Q: What does DD-PBE0 on HSE06 geometries give for Nb on Hf's site next to Zr on Hf's site in monoclinic HfO2 [P21/c] (charge -1, spin 1, about C1 symmetry, nucleus: Nb with 7 O at 2.11 to 2.28 Å, part of the defect and with the most spin)?
A: The net spin on the atom (in its Voronoi cell) is 1.475 electrons.

Task: estimate the r2SCAN on HSE06 geometries result for substitutional silver on the silicon site in zinc blende SiC (3C polytype, charge -1, spin 1, about C3v symmetry, nucleus: Ag with 4 C at 2.12 to 2.15 Å, part of the defect, 2.15 Å from the atom with the most spin).
Answer: net spin on the atom (in its Voronoi cell) 0.329 electrons